Simulation summary

TiV2Cl6 (No. 12) was studied in r2SCAN+U+rVV10, where its V–Cl nearest-neighbor distance equals 2.49 Å and its Ti–Cl nearest-neighbor distance equals 2.54 Å. Within r²SCAN, Th3In5 (No. 63) is found to have a closest In–In contact distance of 2.99 Å and a Th–In nearest-neighbor distance of 3.17 Å. Ag2AuGa2 (No. 15) was studied in r²SCAN, where its plasma energy equals 5.62 eV, its rms Fermi velocity ⟨v_F²⟩^(1/2) equals 9.22 ×10⁵ m/s, its bulk resistivity × electron mean free path equals 15.2 ×10⁻¹⁶ Ω m², its lowest free-carrier plasma energy equals 4.71 eV, its largest principal value of ω_p equals 6.68 eV and its resistivity scaling figure of merit ρλ for the best axis equals 11.3 ×10⁻¹⁶ Ω m². Within r²SCAN, Zr2Pd3Pt4 (C2/m) is found to have an unscreened intraband plasma energy of 3.25 eV, a minimum unscreened plasma energy over polarizations of 2.90 eV, an energy of the lowest plasmon mode of 21.22 eV, a solar absorptivity of the opaque material of 42 %, a luminous transmittance of a 10 nm thick film of 18 % and a width of the hyperbolic region of 0.00 eV.